Q: What does r2SCAN+rVV10 give for antipolar orthorhombic Pbca ZrO2 with a barium cation fraction of 3.12% and a compensating oxygen-vacancy concentration of 1.56% of O sites (clamped to the polar phase's (111) plane at -3% biaxial strain, in its own lowest orientation, one quasi-random Zr31BaO63 cell) (remark: not checked against measurements)?
A: The energy above the polar Pca2_1 film is -33.9 meV per formula unit.

Task: estimate the DFT-LDA result for orthorhombic (oIII, Pca2_1) ZrO2 with 1.56% of its oxygen sites left vacant without charge compensation ((001) film at -2% biaxial strain, Zr32O63 cell) (remark: not checked against measurements).
Answer: theoretical band gap (counting any defect levels) 1.36 eV

Task: estimate the harmonic transition-state theory on RPBE//rev-vdW-DF2 result for the formation of TiHF* and an adsorbed nitrogen atom from TiHNF* on nitrogen/titanium-terminated TiN(100).
Answer: log10 of the rate constant of the forward reaction in s⁻¹ at 200 °C -19.6, log10 of the rate constant of the forward reaction in s⁻¹ at 300 °C -13.9, log10 of the rate constant of the forward reaction in s⁻¹ at 400 °C -9.9 and lg(k_rev/s⁻¹) at 300 °C, site-normalised, unit coverages 11.4

Q: What does PBEsol + Landauer transport give for interstitial carbon impurity in an asymmetric Σ75 coincidence boundary of fcc rhodium, (3 -4 0)/(2 -11 10), 52.2° (site ranked 3 of 141 from the most stable by a learned potential, 0.92 solute atoms per nm²) (remark: the same calculation in r2SCAN missed its lab check on pure metals' clean boundaries)?
A: The solute contribution to the specific grain boundary resistance is 0.014 fΩ m², the RA is 0.437 fΩ m², the R̄ (incident from (3 -4 0) grain) is 50.6 %, the R̄ (incident from (2 -11 10) grain) is 50.0 % and the Landauer G/A is 1.150 ×10¹⁵ S/m².

Task: estimate the r2SCAN meta-GGA result for interstitial O in a non-crystalline In-Ga-Zn mixed oxide (In:Ga:Zn = 1:1:2 by moles of metal) (at a site where it rests at charge 0 as a peroxide ion, with O bonded to Zn at 1.98 Å, In at 2.30 Å, In at 2.33 Å, and O bonded to Zn at 2.05 Å, Zn at 2.30 Å) (remark: a learned potential made the glass; not checked against measurements, and a related check on crystals missed; one site in one model).
Answer: charge-state transition level (0/2-) referenced to the VBM 0.18 eV

Q: What does ωB97M-V//ωB97X-D3(BJ) give for gaseous CF2=CH (name: 2,2-difluorovinyl radical) (remark: not checked against measurements)?
A: The vertical IP is 10.55 eV, the EA_vert is 1.29 eV and the first VDE of the corresponding monoanion is 2.61 eV.

Task: estimate the r2SCAN meta-GGA result for an O atom (bonded to 1 In, 1 Ga and 1 Zn; 3.03 Å from the defect) at an O vacancy holding one H (charge +1; as H on metal; the missing O was bonded to 1 In and 3 Zn; nearest metals Zn at 1.9 Å, Zn at 2.0 Å, In at 2.0 Å, Zn at 2.8 Å and Zn at 3.3 Å) in amorphous InGaZnO4 (a-InGaZnO4) (remark: such values missed their lab check; a learned potential made the glass; includes a lasting rearrangement of the glass).
Answer: ¹⁷O QCC (C_Q) 4.23 MHz and η (EFG) 0.80

Q: What does HSE06 hybrid DFT give for an oxygen–lanthanum divacancy in hexagonal lanthana (in its lowest form at each charge) (remark: not checked against measurements)?
A: The relaxation volume for q = -2, EF at the VBM is 9.1 Å^3 and the relaxation volume of the defect with charge -2, electron chemical potential at the CBM is 7.4 Å^3.

Q: What does HSE06 on r2SCAN geometries give for an O atom (bonded to 3 In; 3.22 Å from the defect) at interstitial H (charge +1; as a hydroxyl; nearest metals Zn at 2.3 Å, In at 2.6 Å, In at 2.7 Å, In at 2.8 Å and In at 2.8 Å) in indium zinc oxide (amorphous, 2 In per 1 Zn) (remark: such values missed their lab check; a learned potential made the glass)?
A: The ¹⁷O QCC (C_Q) is -4.44 MHz.

Q: What does r2SCAN ΔSCF give for germanium replacing aluminum next to carbon replacing aluminum in alpha-aluminum oxide (charge +2, atom: O with 1 C at 1.30 Å and 1 Al at 2.02 Å, 1.3 Å from the defect) (remark: such values missed their lab check)?
A: The O 1s core-level shift relative to the perfect crystal is 3.15 eV, the O 1s initial-state CLS vs. defect-free bulk is 3.24 eV and the screening contribution to the O 1s binding-energy shift with respect to the pristine crystal is -0.09 eV.

Q: What does rev-vdW-DF2//r2SCAN+rVV10 give for the reaction MoF6 → MoF5* + F* at a full inhibitor layer of bis(dimethylamino)dimethylsilane (bound by SiMe2(NMe2)2 → SiC4H12N* + C2H6N*; 1.3 per nm²) on pristine W(110) (1.48 nm² cell) (remark: not checked against measurements; an unconfirmed saddle; other bonds change too; the inhibitors move aside, over an unknown barrier)?
A: The energy of the transition state with respect to the separated reactants is -2.15 eV, the ETS − EIS, with the adsorbed state as initial state (IS) is 0.03 eV and the ΔETS, inhibited minus uninhibited surface, each at its best site is 0.46 eV.

Q: What does r2SCAN meta-GGA give for Ti (P63/mmc) (in tension along [10-10], other stresses relaxed) (remark: in r2SCAN the structure is unstable, or nearly so, even before it's strained)?
A: The Young's modulus E in the linear elastic regime is 140 GPa.

Q: What does r2SCAN with HSE06 band edges give for a cobalt interstitial defect in ordered Ga0.125Al0.875N (#8) (an ordered alloy) (remark: a lower state may be missing; less sure for a partly filled d or f shell; an unsure finite-size correction; the host's gap may be too narrow)?
A: The charge-state transition level (3+/2+) referenced to the VBM is 0.82 eV and the charge-state transition level (3+/2+) under the CBM is 4.41 eV.

Task: estimate the rev-vdW-DF2//r2SCAN+rVV10 result for the reaction Ru(EtCp)(NC4H4) → Ru(EtCp)* + NC4H4* (Ru(EtCp)(NC4H4) = (ethylcyclopentadienyl)(pyrrolyl)ruthenium) at a full inhibitor layer of aniline (bound by aniline → C6H6N* + ½ H2; 1.9 per nm²), less one molecule per cell, on pristine Ru(0001) (1.57 nm² cell) (remark: not checked against measurements).
Answer: energy of the transition state with respect to the separated reactants -2.52 eV, ETS − EIS, with the adsorbed state as initial state (IS) 0.77 eV, ΔETS, inhibited minus uninhibited surface, each at its best site 0.64 eV and energy change of reaction from isolated reactants to adsorbed products -2.67 eV

Q: What does r2SCAN ΔSCF on r2SCAN+rVV10 geometries give for a surface O atom (bonded to 3 Ge; 1.2 Å below the surface's top heavy atom; one of 12 alike) of clean rutile GeO2(110) surface (remark: its lab check passed, but had no case like this)?
A: The vacuum-referenced O 1s core-level binding energy calibrated against one experimental peak is 538.49 eV, the O 1s binding energy shift relative to the substrate peak is 0.49 eV, the O 1s BE shift from the substrate line (initial-state part only) is 0.44 eV and the final-state (screening) contribution to the O 1s binding energy shift from the substrate line is 0.05 eV.

Task: estimate the r2SCAN meta-GGA result for an O atom (bonded to 1 In and 3 Zn; 3.39 Å from the defect) at interstitial H (charge -1; as a hydroxyl; nearest metals In at 2.4 Å, Zn at 2.5 Å, Zn at 2.6 Å, Zn at 2.8 Å and Zn at 2.9 Å) in indium zinc oxide (amorphous, 1 In per 3 Zn) (remark: such values missed their lab check; a learned potential made the glass; it may ionize in a larger cell; metals trap two of the electrons, and in HSE06 such forms are almost never as stable as charge +1; includes a lasting rearrangement of the glass; the sign means little, as η is near 1).
Answer: ¹⁷O QCC (C_Q) -2.02 MHz and η (EFG) 0.97

Q: What does transition-state theory on r2SCAN+rVV10 give for one CO2 molecule in amorphous SiOCN (hydrogen content 11 at.%, cell composition Si40O40N18C10H14) (at one cell's bottleneck, in a ring of 8 Si, 1 C, 1 N and 6 O atoms, centred 1.93 Å from the nearest atom of the undisturbed glass, closest contact O to O 2.40 Å) (remark: not checked against measurements; the glass is a bond-switching model; for the intact gas, which may also react with the glass; uncertain by an order of magnitude or more; a real film may be far more permeable)?
A: The log₁₀ gas permeability in mol·m/(m²·s·Pa), that cell, dilute limit, 200 °C is -34.7 and the log₁₀ gas permeability in mol·m/(m²·s·Pa), that cell, dilute limit, 400 °C is -29.2.

Task: estimate the HSE06 on r2SCAN+rVV10 geometries result for Hf in place of Nb at the 180° domain wall on (11-20) in R3c LiNbO3 (the Y wall, charge -1, defect at (0, 0, 0) of the non-polar parent's rhombohedral cell, one defect per 82 Å² of wall) (remark: not checked against measurements; uncorrected for its images' field, which can attract the wall).
Answer: domain-wall binding energy of the defect (positive = bound) 0.094 eV and absolute energy difference between the two domains 0.000 eV

Task: estimate the scalar-relativistic Hartree-Fock result for a single gas-phase pair of neutral Zn and Ge atoms (lowest electronic state found, relative to the separate atoms) (remark: not checked against measurements).
Answer: interatomic potential at 0.25 Å 9824.8 eV, interatomic potential at 0.3 Å 6466.8 eV, interatomic potential at 0.35 Å 4299.2 eV, interatomic potential at 0.4 Å 2916.6 eV, interatomic potential at 0.45 Å 2059.2 eV and interatomic potential at 0.5 Å 1508.1 eV

Task: estimate the optB88-vdW//rev-vdW-DF2 result for an adlayer of atomic C on Co(0001) (0.85 nm² cell) (remark: not checked against measurements; the surface itself rearranges; may be far too high, as forms that rebuild the surface were set aside).
Answer: average formation energy per adsorbate with respect to CH4 and H2 gases, 11.8 adsorbates/nm² 1.70 eV and average formation energy per adsorbate with respect to CH4 and H2 gases, 14.1 adsorbates/nm² 1.72 eV

Task: estimate the optB88-vdW//rev-vdW-DF2 result for NH2 dissociation to NH + H on Mo(110) with 7.1 preadsorbed NH per nm² (1.12 nm² cell) (remark: the same calculation in rev-vdW-DF2 missed its lab check on clean surfaces' barriers; the layer has a lower arrangement that the search missed; the barrier may be too high, as the path starts above the reactants' lowest state; the layer rearranges into a lower form than its reference; the search may have missed a lower arrangement of the layer).
Answer: reaction barrier measured from the adsorbed reactant 0.69 eV and ΔETS relative to the clean surface (gas-phase reference for both) 0.32 eV

Task: estimate the r2SCAN+rVV10//rev-vdW-DF2 result for Si2H6 surface species on an WSi2(112) slab (tetragonal, Si-terminated) (remark: the same calculation in rev-vdW-DF2 missed its lab check).
Answer: E_ads (negative if bound) -0.38 eV and E_f (vs. SiH4(g), H2(g)) -0.26 eV

Q: What does r2SCAN meta-GGA give for an O atom (bonded to 3 Ga at 1.87 to 2.04 Å) in amorphous indium gallium zinc oxide with an atomic ratio of In:Ga:Zn = 1:3:2 (defect-free, quenched sample 2) (remark: such values missed their lab check; a learned potential made the glass)?
A: The ¹⁷O QCC (C_Q) is 4.52 MHz and the η (EFG) is 0.42.

Task: estimate the r2SCAN+rVV10//rev-vdW-DF2 result for the reaction Mo(N(CH3)2)* → Mo(CH3NCH2)* + H* on Si-terminated Mo3Si(110) (remark: this method puts whole depositions too far uphill).
Answer: reaction energy with each species adsorbed separately 0.39 eV

Q: What does DFT (PBEsol) give for interstitial hydrogen (H_i) diffusion in 3C-gallium phosphide (path: the lowest for long-range travel, charge +1) (remark: not checked against measurements)?
A: The diffusion barrier is 0.57 eV, the volume of migration, defined as +∂Em/∂p is -6.4 Å^3, the biaxial strain sensitivity of the activation energy for migration, (001) plane, tension positive, signed minimum over orientations is 23 meV/%, the dE_m/dε for in-plane biaxial strain, (001) plane (ε > 0 in tension, max. over orientations) is 66 meV/%, the min. dE_m/dε over orientations (uniaxial stress ∥ [110], tensile ε > 0) is 6 meV/% and the max. dE_m/dε over orientations (uniaxial stress ∥ [110], tensile ε > 0) is 59 meV/%.

Task: estimate the transition-state theory on r2SCAN+rVV10 result for the reaction [C2H3O2]* + MoO2Cl2 → Cl* + [C2H3O2]MoO2Cl at a full inhibitor layer of acetic acid (bound by AcOH + NH2* → C2H3O2* + NH3; 4.3 per nm²), less one molecule per cell, on a-Si3N4 with an areal density of 4.3 per nm² for NH2 and 4.3 per nm² for NH (1.16 nm² cell, gas at 10 Pa) (remark: not checked against measurements; from a constrained structure, not a true saddle; its edge-sharing tetrahedra may be unusually reactive; one patch of a glass that a learned potential made; the slab has a lower form; with estimated vibrations).
Answer: log10 of the forward prefactor in s⁻¹ at 400 °C, with the adsorbed state as the initial state 13.2 and log10 of the rate constant from the adsorbed state in s⁻¹ at 400 °C -1.6

Q: What does HSE06 hybrid DFT give for the Σ3 (55-1)//(117) asymmetric [1-10] tilt grain boundary in cubic diamond C (remark: not checked against measurements; the boundary was relaxed in a higher electronic state)?
A: The grain boundary energy per unit area is 3.174 J/m2.

Q: What does r2SCAN meta-GGA give for an O atom (bonded to 4 In; 3.04 Å from the defect) at an O vacancy holding one H (charge +1; as H on metal; the missing O was bonded to 3 In; nearest metals In at 2.1 Å, In at 2.3 Å, In at 2.5 Å, In at 3.1 Å and In at 3.2 Å) in indium zinc oxide (amorphous, 5 In per 1 Zn) (remark: such values missed their lab check; a learned potential made the glass)?
A: The ¹⁷O QCC (C_Q) is -2.05 MHz and the η (EFG) is 0.45.

Task: estimate the r2SCAN+rVV10 result for an O vacancy near the interface of amorphous HfO2 on amorphous In3GaZn2O8 (1.4 Å into the amorphous HfO2 from interface 2, total charge 0, reaction: the O vacancy + H2 → 2 H on its cations) (remark: one path at one site in one model; the H2 is bound to the site; not checked against measurements).
Answer: TS energy referenced to the separated reactants, neutral site and gas-phase H2 0.93 eV and final-state energy on the reaction path, measured from the unreacted neutral site and isolated H2 -0.31 eV

Q: What does a collision-limit estimate on r2SCAN-D4//PBE0-D3(BJ) give for the gas-phase reaction WCl5(OH) → WCl4(OH) + Cl (remark: not checked against measurements)?
A: The upper limit of log10 k∞ (k∞ in s⁻¹) at 200 °C is -9.0, the upper limit of log10 k∞ (k∞ in s⁻¹) at 300 °C is -4.5 and the upper limit of log10 k∞ (k∞ in s⁻¹) at 400 °C is -1.3.

Task: estimate the r2SCAN+rVV10 result for an inhibitor layer of aniline (bound by aniline → C6H6N* + H*, opening a bond of the surface) on Si(100)-(2×1), with one H on each dimer atom (1.18 nm² cell) (remark: this method missed its lab check on layers' densities and losses; this layer may not form).
Answer: full-layer coverage, until sites run out or further molecules gain over 0.5 eV less than the first 3.4 molecules per nm²

Task: estimate the RPBE//rev-vdW-DF2 result for the reaction 3/2 NiAl(s) + Ni(CH2CHCH2)2(g) → 1/2 Ni5Al3(s) + 7/2 C(s) + 5/2 CH4(g) (remark: this method missed its lab check, putting depositions too far uphill).
Answer: ΔEel for the reaction -3.55 eV, reaction free energy ΔG(T = 200 °C, pi = 1 bar for each gas) -4.29 eV, reaction free energy ΔG(T = 300 °C, pi = 1 bar for each gas) -4.43 eV and reaction free energy ΔG(T = 400 °C, pi = 1 bar for each gas) -4.57 eV